Simulation summary

At the DFT-PBEsol level, WInO4 in Cmmm shows a formation energy of -1.85 eV/atom. At the DFT-r2SCAN level, ordered Sc2PSe0.25S0.75 in Fmm2, No. 42 shows a formation energy of -1.96 eV/atom. Experimentally, Sc2S3 (Fddd) has a formation enthalpy of -1171.5 kJ/mol (298 K). At the WC level, Sc2S3 in C2/c, No. 15 (remark: doubtful: it includes the strain energy of another functional's geometry) shows a formation energy of -2.04 eV/atom. At the DFT-r2SCAN level, CuHg2AlSe4 in I-4, No. 82 shows a formation energy of -0.50 eV/atom.